formula	space group	case	theory	mean frequency of O's phonons by r2SCAN+U [cm⁻¹]	mean force constant of O by r2SCAN+U [N/m]
CdMnO2	R-3m	element: O	r2SCAN+U, harmonic	329	109